First-principles data

CsH₂N (Cm, No. 8), (100) in-plane biaxial strain of -1% by r²SCAN → volume per atom 18.6 A^3/atom
Cd3Zn4Se7 (R3m), +2% biaxial strain in the (0001) plane, other dimensions held by MACE-MPA-0+D3(BJ) (machine-learned potential) → elastic strain energy 7.368 meV per atom, average in-plane stress (σxx + σyy)/2 (tensile > 0) 2.228 GPa
CsRbNaAlH₆ (F-43m, No. 216) by r²SCAN → reciprocal of the direction-averaged inverse hole effective mass 1.171 m0, maximum phonon frequency at Γ (simulation cell) 1467 cm-1, mixing energy relative to Rb₂NaAlH₆ and Cs₂NaAlH₆ in the Fm-3m structure 4.424 meV per atom
PbMnF₆ (R-3m, No. 166) by N12 (remark: without LO-TO splitting) → highest Γ-point phonon frequency 613 cm-1
Ca₃HgZn₂Te₆ (P3m1, No. 156) by r²SCAN → reciprocal of the direction-averaged inverse hole effective mass 0.272 m0
Ga₅P₂Sb₃ (Imm2, No. 44) by GGA-PBEsol → bulk modulus B 62 GPa
Al₂Ga₂TeSSe₄ (Pm, No. 6) by r2SCAN+rVV10 (remark: doubtful: it includes the strain energy of another functional's geometry) → mixing energy relative to AlGaSSe₂ and AlGaTeSe₂ in the R3m structure 14.16 meV per atom
AlTaO4 (P2/c), on the lattice of AlVO4 by r²SCAN (remark: without LO-TO splitting) → highest Γ-point phonon frequency 983 cm-1
GaAlAs₂ (Pmm2, No. 25), fixed GaAlP₂ cell by r²SCAN → mean NN distance 2.363 Å, mean As-site bond distance (CN = 4) 2.365 Å
Mn₂CoSn (F-43m, No. 216), +2.4% [111] uniaxial strain by HSE → volume per atom 15.4 A^3/atom
NbRuMo₄ (P3m1, No. 156) by GGA-PBEsol → electronic DOS in a window of about ±0.2 eV centered on the Fermi energy 0.781 states/eV per atom, Hill shear modulus 110.4 GPa, Hill-averaged Young's modulus 291.2 GPa, elastic stiffness c11 412.9 GPa, elastic stiffness c12 199.2 GPa, elastic stiffness c13 200.4 GPa
Hg₇Se₅Te₂ (R3m, No. 160) by PET-OMat-S+D3(BJ) (machine-learned potential) → Hill shear modulus 12.61 GPa, Hill-averaged Young's modulus 34.53 GPa, elastic stiffness c11 65.42 GPa, elastic stiffness c12 34.21 GPa, elastic stiffness c13 31.27 GPa, elastic stiffness c33 71.33 GPa